Calculated properties

When a freestanding sheet of ordered SnS1.25Se0.75 (strained +4.8% along both in-plane axes) is calculated with DFT-PBEsol, the calculated minimum vertical band gap is 1.195 eV.
When tetragonal NbTaMgO6 [P-421m] (-2.4% strain applied along the [001] axis) is calculated with optB86b-vdW, the calculated minimum vertical band gap is 2.450 eV.
When a sheet of GaS is calculated with DFT-r2SCAN, the calculated minimum vertical band gap is 2.912 eV.
When MgCdS2 [P3m1] (on the lattice of MgCdSe2) is calculated with HSE06@PBE, the calculated minimum vertical band gap is 2.390 eV.
When tetragonal CSiO4 [I41md] (+1.2% strain applied along the [110] axis) is calculated with DFT-PBEsol, the calculated minimum vertical band gap is 4.849 eV.
We ran rSCAN on hexagonal WO3 [P6/mmm] and found that its calculated minimum vertical band gap is 1.371 eV. In the lab, WO3 (P21/c) shows a smallest direct gap of 3.5 eV (direct optical gap, photoelectrochemical).
We ran PW91 on AlSbO4 [P3121] and found that its calculated minimum vertical band gap is 2.682 eV.
We ran HSE06@PBE on CdHgS2 [P-4m2] (+4.5% shear strain between [110] and [001]) and found that its calculated minimum vertical band gap is 1.103 eV.